First-principles data

Calculations on W(CO)6 adsorbed on Si(100)-(2×1), with one OH and one H on each dimer, and every OH on the same side of the row (coverage 0.85 per nm², intact) with r2SCAN+rVV10 (remark: not checked against measurements) yield an adsorption energy (negative if bound) of -0.49 eV. Calculations on SiH2I2 adsorbed on Si-CH3-terminated a-SiO2 (4.1 Si-CH3 nm⁻²) (undissociated, 0.69 molecules/nm²) with r2SCAN+rVV10 (remark: not checked against measurements; one small patch, and a learned potential made the glass) yield an adsorption energy (negative if bound) of -0.52 eV.